Simulation summary

orthorhombic K$_{3}$F$_{2}$Cl in Immm by r2SCAN -> mean clamped-ion dielectric constant 2.039, directionally averaged long-wavelength refractive index 1.428
tetragonal In$_{2}$Al$_{2}$PAs$_{3}$ in P$\bar{4}$m2 by PBEsol -> G$_{Hill}$ 34.07 GPa, modulus of elasticity (Hill average) 87.31 GPa, single-crystal elastic constant C11 119.6 GPa, single-crystal elastic constant C12 29.32 GPa, single-crystal elastic constant C13 51.46 GPa
tetragonal Ti$_{2}$NiAu in P4mm, (100)-plane biaxial strain: +2.4% by MACE-MPA-0 (machine-learned potential) -> strain energy E$_{s}$ 8.596 meV atom⁻¹, mean biaxial stress (tension positive) 3.673 GPa
rhombohedral Cd$_{3}$Mg$_{2}$STe$_{4}$ in R3m by PET-OMAD-S (machine-learned potential) -> G$_{Hill}$ 12.76 GPa, modulus of elasticity (Hill average) 34.64 GPa, single-crystal elastic constant C11 60.64 GPa, single-crystal elastic constant C12 31.03 GPa, single-crystal elastic constant C13 28.57 GPa, single-crystal elastic constant C33 66.27 GPa
rhombohedral KNa$_{2}$Au$_{3}$SbAs in R3m by WC -> calculated band gap 0.16 eV
Ge4As3PSe4 in P1 by rVV10 (remark: doubtful: the gap is so narrow that the bands may be crossed or inverted) -> calculated band gap 0.04 eV
tetragonal Na$_{3}$LiTe$_{2}$ in P$\bar{4}$m2 by PBEsol -> θ$_{D}$^el 202.0 K
BaPt2In2 in I4/mmm, at 3 GPa by HSE06 -> lowest optical-branch frequency at the BZ center (negative for an imaginary mode) 77.56 cm^-1
tetragonal MgCdTe$_{2}$ in P$\bar{4}$m2, +3% equibiaxial strain in (001), other strain components zero by PBEsol -> strain energy E$_{s}$ 14.27 meV atom⁻¹, mean biaxial stress (tension positive) 2.205 GPa
tetragonal NbRh in P4/mmm, applied [100]–[001] shear of +3.6% by HSE06 -> lowest optical-branch frequency at the BZ center (negative for an imaginary mode) 152.3 cm^-1
orthorhombic Nb$_{4}$C$_{3}$N in Fmm2 by OFR2 -> formation energy from the elements -0.59 eV atom⁻¹
trigonal BaSrSeSO$_{8}$ in P3m1, (10$\bar{1}$0)-plane biaxial strain: +1% by r2SCAN -> unit-cell edge length c 8.117 Å, density 3.570 g/cm^3, mean NN distance 1.742 Å, min. Se–1NN distance 1.639 Å, largest Se–ligand distance in the first coordination shell 1.641 Å, lattice strain Δd/d$_{0}$ of the (10$\bar{1}$0) planes -1.033 %
orthorhombic Cu$_{2}$GeSe$_{3}$, +1% equibiaxial strain in (010), other strain components zero by HSE12s -> strain energy E$_{s}$ 1.917 meV atom⁻¹, mean biaxial stress (tension positive) 1.372 GPa
monoclinic Ta$_{6}$C$_{5}$ in C2/m, (001)-plane biaxial strain: +2% by SevenNet-l3i5 (machine-learned potential) -> average volume per atom 12.5 A^3/atom
orthorhombic Sn$_{2}$Ge$_{7}$Si in Imm2 by r2SCAN -> lattice parameter a 4.117 Å, b lattice parameter 20.61 Å, unit-cell edge length c 5.846 Å, density 5.182 g/cm^3, mean NN distance 2.486 Å, mean bond length at the Sn site for 4-fold coordination 2.613 Å
tetragonal TiSiC$_{2}$ in P$\bar{4}$m2 by PBEsol -> m$_{e}$* 0.50 m_0